Calculated properties

Crystal; Case; Functional; Remark; Result
interstitial N at the Si-terminated CoSi₂(111) ∥ Ta-terminated WC-prototype TaN(0001) coincidence interface; one solute atom per 0.86 nm², matched at 7:12 surface cells, rotated by 10.9°, TaN strained by -2.2% and -2.2%; GGA-PBEsol; "the same calculation in r2SCAN missed its lab check; an idealized interface, with no sites tried inside the TaN; the conductor would break within itself first"; Rice-Wang change in the work of separation per solute atom (negative if embrittling) (solute on the CoSi2 fracture surface) 0.83 eV
MoSi₂(110) surface step MoOBr(a) → MoO(a) + Br(a) (tetragonal phase, Mo/Si-terminated); -; harmonic transition-state theory on optB88-vdW//rev-vdW-DF2; the same calculation in rev-vdW-DF2 missed its lab check on barriers; "log10 of the forward rate constant in s⁻¹ (200 °C) -6.2; log10 of the forward rate constant in s⁻¹ (300 °C) -2.9; log10 of the forward rate constant in s⁻¹ (400 °C) -0.6; log10 of the backward rate constant in s⁻¹ (300 °C, per site at unit coverages) 7.2"